{"compound": "elementary step CH₂C* + * → CH₂* + C* on Rh(100)", "method": "harmonic transition-state theory on optB88-vdW//rev-vdW-DF2", "remark": "the same calculation in rev-vdW-DF2 missed its lab check on barriers; further bonds break past the saddle", "log10 of the forward rate constant in s⁻¹ (200 °C)": 1.1, "log10 of the forward rate constant in s⁻¹ (300 °C)": 3.2, "log10 of the forward rate constant in s⁻¹ (400 °C)": 4.7, "log10 of the backward rate constant in s⁻¹ (300 °C, per site at unit coverages)": 1.5}
{"compound": "breakdown of Ir(CH₂CHCH)(CO)₃ already adsorbed on iridium (211) into Ir(CO)₃* and CH₂CHCH*", "method": "harmonic transition-state theory on r2SCAN+rVV10//rev-vdW-DF2", "remark": "the same calculation in rev-vdW-DF2 missed its lab check on barriers", "log10 of the forward rate constant in s⁻¹ (200 °C)": 10.1, "log10 of the forward rate constant in s⁻¹ (300 °C)": 10.6, "log10 of the forward rate constant in s⁻¹ (400 °C)": 10.9, "log10 of the backward rate constant in s⁻¹ (300 °C, per site at unit coverages)": -4.4}